DFT results

crystal, space group, case, theory, result
B-Nb2O5, C2/c, Zn on Nb's site, HSE06, "nearest-neighbour distance dNN of Zn (neighbour: O), charge +3 1.91 angstrom; off-centre displacement of the Zn atom at charge +3 0.57 angstrom; nearest-neighbour distance dNN of Zn (neighbour: O), charge +2 1.91 angstrom; off-centre displacement of the Zn atom at charge +2 0.66 angstrom; nearest-neighbour distance dNN of Zn (neighbour: O), charge +1 2.00 angstrom; off-centre displacement of the Zn atom at charge +1 0.41 angstrom"
rhombohedral TiBaO3, -, Zn_Ba, HSE06, "nearest-neighbour distance dNN of Zn (neighbour: O), charge 0 2.03 angstrom; off-centre displacement of the Zn atom at charge 0 1.14 angstrom"